Simulation summary

We ran harmonic transition-state theory on rev-vdW-DF2 on Mo(OH)Cl4* → MoCl4* + OH* on Mo(111) (remark: this method missed its lab check on barriers; the path may rise further; only an estimate, as no saddle converged; further bonds break past the saddle) and found that its log10 of the forward rate constant in s⁻¹ at 200 °C is 12.1, its log10 of the forward rate constant in s⁻¹ at 300 °C is 12.1, its log10 of the forward rate constant in s⁻¹ at 400 °C is 12.1 and its log10 of the site-normalized backward rate constant in s⁻¹ at unit coverages, 300 °C is 12.6. When COH* → CO* + H* on Rh(111) is calculated with harmonic transition-state theory on r2SCAN+rVV10//rev-vdW-DF2 (remark: the same calculation in rev-vdW-DF2 missed its lab check on barriers; the slab's lower magnetic state isn't used), the log10 of the forward rate constant in s⁻¹ at 200 °C is 3.1, the log10 of the forward rate constant in s⁻¹ at 300 °C is 4.8, the log10 of the forward rate constant in s⁻¹ at 400 °C is 6.0 and the log10 of the site-normalized backward rate constant in s⁻¹ at unit coverages, 300 °C is -2.7. When the reaction SiF* + H* → HF* + Si* on Si-terminated C49-TiSi2(021) (axes a < c < b) is calculated with harmonic transition-state theory on r2SCAN+rVV10//rev-vdW-DF2 (remark: the same calculation in rev-vdW-DF2 missed its lab check on barriers), the log10 of the forward rate constant in s⁻¹ at 200 °C, per site at unit coverages is -12.0, the log10 of the forward rate constant in s⁻¹ at 300 °C, per site at unit coverages is -7.6, the log10 of the forward rate constant in s⁻¹ at 400 °C, per site at unit coverages is -4.5 and the log10 of the site-normalized backward rate constant in s⁻¹ at unit coverages, 300 °C is 8.0. We ran harmonic transition-state theory on RPBE//rev-vdW-DF2 on the reaction CH3C* → CH3* + C* on Ru(10-15) and found that its log10 of the forward rate constant in s⁻¹ at 200 °C is 1.6, its log10 of the forward rate constant in s⁻¹ at 300 °C is 3.6, its log10 of the forward rate constant in s⁻¹ at 400 °C is 5.0 and its log10 of the site-normalized backward rate constant in s⁻¹ at unit coverages, 300 °C is 1.8. When the reaction CH3CH(CH3)NCCH3* → CH3C(CH3)NCCH3* + H* on Si-terminated CoSi2(111) is calculated with harmonic transition-state theory on rev-vdW-DF2 (remark: this method missed its lab check on barriers), the log10 of the forward rate constant in s⁻¹ at 200 °C is 1.0, the log10 of the forward rate constant in s⁻¹ at 300 °C is 3.0, the log10 of the forward rate constant in s⁻¹ at 400 °C is 4.4 and the log10 of the site-normalized backward rate constant in s⁻¹ at unit coverages, 300 °C is 6.9. We ran harmonic transition-state theory on r2SCAN+rVV10//rev-vdW-DF2 on the reaction Al(CH3CH(CH2)CH3)2(N(CH3)2)* → Al(CH3CH(CH2)CH3)2* + N(CH3)2* on Al/Sc-terminated Al3Sc(111) (remark: the same calculation in rev-vdW-DF2 missed its lab check on barriers) and found that its log10 of the forward rate constant in s⁻¹ at 200 °C is 6.7, its log10 of the forward rate constant in s⁻¹ at 300 °C is 7.8, its log10 of the forward rate constant in s⁻¹ at 400 °C is 8.6, its log10 of the site-normalized backward rate constant in s⁻¹ at unit coverages, 300 °C is 7.7 and its log10 of the reactive sticking coefficient at 300 °C is 0.0. When the reaction CH2CH* → C2H2* + H* on Si-terminated tetragonal MoSi2(112) is calculated with harmonic transition-state theory on RPBE//rev-vdW-DF2 (remark: the surface itself rearranges), the log10 of the forward rate constant in s⁻¹ at 200 °C is -5.2, the log10 of the forward rate constant in s⁻¹ at 300 °C is -2.2, the log10 of the forward rate constant in s⁻¹ at 400 °C is -0.1 and the log10 of the site-normalized backward rate constant in s⁻¹ at unit coverages, 300 °C is 0.4. When the reaction TaBr2* → TaBr* + Br* on N-terminated ε-TaN(10-11) is calculated with harmonic transition-state theory on r2SCAN+rVV10//rev-vdW-DF2 (remark: the same calculation in rev-vdW-DF2 missed its lab check on barriers), the log10 of the forward rate constant in s⁻¹ at 200 °C is 12.7, the log10 of the forward rate constant in s⁻¹ at 300 °C is 12.7, the log10 of the forward rate constant in s⁻¹ at 400 °C is 12.7 and the log10 of the site-normalized backward rate constant in s⁻¹ at unit coverages, 300 °C is 9.0. When AlH3I* → AlH3* + I* on Cu(111) is calculated with harmonic transition-state theory on RPBE//rev-vdW-DF2 (remark: a bond is so stretched that an adsorbate may be little more than its pieces), the log10 of the forward rate constant in s⁻¹ at 200 °C is 10.7, the log10 of the forward rate constant in s⁻¹ at 300 °C is 11.1 and the log10 of the forward rate constant in s⁻¹ at 400 °C is 11.3. When the reaction Ir(cod)* → Ir(cyclo[CH2CH2CHCHCH2CHCHCH])* + H* on Al/Ir-terminated IrAl(110) (cod: 1,5-cyclooctadiene) is calculated with harmonic transition-state theory on rev-vdW-DF2 (remark: this method missed its lab check on barriers), the log10 of the forward rate constant in s⁻¹ at 200 °C is 3.1, the log10 of the forward rate constant in s⁻¹ at 300 °C is 4.8, the log10 of the forward rate constant in s⁻¹ at 400 °C is 6.0 and the log10 of the site-normalized backward rate constant in s⁻¹ at unit coverages, 300 °C is 4.3. When the formation of 2 CH3* from C2H6* on the Si termination of HfSi(210) (cell axes ordered b < c < a) is calculated with harmonic transition-state theory on rev-vdW-DF2 (remark: this method missed its lab check on barriers), the log10 of the forward rate constant in s⁻¹ at 200 °C is -13.8, the log10 of the forward rate constant in s⁻¹ at 300 °C is -9.3, the log10 of the forward rate constant in s⁻¹ at 400 °C is -6.1, the log10 of the site-normalized backward rate constant in s⁻¹ at unit coverages, 300 °C is -2.8 and the log10 of the reactive sticking coefficient at 300 °C is -20.8. We ran harmonic transition-state theory on rev-vdW-DF2 on the reaction MoO2(NH)* → MoO(NH)* + O* on Mo/N-terminated β-Mo2N(001) (remark: this method missed its lab check on barriers; the saddle has no imaginary mode on a rigid slab) and found that its log10 of the forward rate constant in s⁻¹ at 200 °C is 3.1, its log10 of the forward rate constant in s⁻¹ at 300 °C is 4.8, its log10 of the forward rate constant in s⁻¹ at 400 °C is 6.0 and its log10 of the site-normalized backward rate constant in s⁻¹ at unit coverages, 300 °C is 6.1.